Computed values

* Ti$_{2}$Cr intermetallic in Cmcm: r²SCAN nearest neighbours (Ti–Cr) 2.76 Å, nearest neighbours (Ti–Ti) 2.76 Å
* sodium neodymium oxide (NaNdO$_{2}$) in I4$_{1}$/amd: r2SCAN shifted to the HSE06 gap (remark: 4f levels left out) onset of direct absorption at 1 per μm 5.12 eV, calculated onset above band gap 0.19 eV, onset of direct absorption at 10 per μm 5.97 eV, direct absorption at 589 nm 0.00 per μm, efficiency of an ideal solar cell 0.5 μm thick by direct absorption 0.0 %
* lithium aluminum arsenide (Li$_{3}$AlAs$_{2}$) in Ibam: r2SCAN with spin–orbit coupling r2SCAN gap with the coupling 1.50 eV
* NbRh$_{6}$Ir$_{2}$ intermetallic in C2/m: r²SCAN colour CIELAB (L*) 88, colour CIELAB (a*) 0.00, colour CIELAB (b*) 2, colour CIELAB (C*) 2
* VAlAsO in P4/nmm: r²SCAN electrons per atom (filled shells, V 3d) 4.0, band centre from the Fermi level (filled shells, V 3d) -1.46 eV, electrons per atom (filled shells, Al 3p) 1.0, band centre from the Fermi level (filled shells, Al 3p) -6.49 eV, electrons per atom (filled shells, As 4s) 1.6, band centre from the Fermi level (filled shells, As 4s) -10.87 eV
* lithium yttrium protactinium sulfide (LiYPaS$_{4}$) in Imma: r2SCAN+rVV10 shifted to the HSE06 gap calculated onset above band gap 0.04 eV, onset of direct absorption at 10 per μm 4.40 eV, direct absorption at 589 nm 4.9 per μm, efficiency of an ideal solar cell 0.5 μm thick by direct absorption 26.9 %
* HfZrRh intermetallic in Cmcm: r²SCAN mean Bader basin volume (Hf) 17.3 Å³, mean Bader basin volume (Zr) 16.0 Å³, mean Bader basin volume (Rh) 22.5 Å³
* HfZrNi2Sn2 in Pm: HSE calculated band gap 0.52 eV